YMoN3 in No. 15 by r²SCAN -> V/N 14.9 Å³/atom
Ca2Zn3Al6 in No. 189 by r2SCAN with the coupling to phonons -> Sommerfeld coefficient γ (r2SCAN, SOC-corrected where applicable) 10.75 mJ/(mol K²)